Simulation summary

compound  system  functional  remark  interatomic distance from the attacked Zn center to the leaving-group O [angstrom]  Zn–H attack distance (target atom to the attacking atom of the molecule) [angstrom]  r(attacking H···transferred H) [angstrom]  distance d(O–H) between the leaving and transferred atoms [angstrom]
Zn2SiO4 with an amorphous structure  reaction Zn-O + H2 → Zn-H + H-O of one molecule with one Zn-O bond, at one 3.4 Å bond picked for a low transition state, with the attacked Zn bonded to 3 O, and the leaving O to 1 Si and 1 Zn at angles of 107° and 120° to the bond, in the product  r2SCAN+rVV10  a learned potential made the glass; other bonds change too; reducing the cations instead may be far more favourable; the attacked bond doesn't fully break  3.42  1.58  1.29  1.03